DFT results

PtNiF₆ (space group R3̄), (0001) biaxial strain, ε = +1.5% by LDA → perpendicular strain ε_⊥ along the (0001) normal -1.436 %
RuBr₃ (space group P6₃/mcm), (0001) biaxial strain, ε = -2.4% by r2SCAN+D3(BJ) → perpendicular strain ε_⊥ along the (0001) normal 0.556 %
Al₃GaS₆ (space group R3), (0001) biaxial strain, ε = +1.6% by PBE → perpendicular strain ε_⊥ along the (0001) normal -0.933 %
Zr₃Hf₂N₅ (space group R3̄m), (0001) biaxial strain, ε = +1.5% by PBE → perpendicular strain ε_⊥ along the (0001) normal -1.274 %
MoWS₄ (space group P3̄m1), (0001) biaxial strain, ε = -3% by PBE+D3(BJ) → perpendicular strain ε_⊥ along the (0001) normal 1.037 %
Nb₃CN₂ (space group P3̄m1), (0001) biaxial strain, ε = -1.2% by PBEsol → perpendicular strain ε_⊥ along the (0001) normal 1.316 %
YLa₃O₆ (space group R3̄), (0001) biaxial strain, ε = -1% by PBE → perpendicular strain ε_⊥ along the (0001) normal 1.233 %
Pt₃S₂Se₄ (space group P3m1), (0001) biaxial strain, ε = +0.5% by PBE+D3(BJ) → perpendicular strain ε_⊥ along the (0001) normal -0.729 %